Sc<sub>5</sub>TaIr<sub>6</sub> (Immm) was studied in r2SCAN, where its colour CIELAB (L*) equals 74, its colour CIELAB (a*) equals 5, its colour CIELAB (b*) equals 6 and its colour CIELAB (C*) equals 7.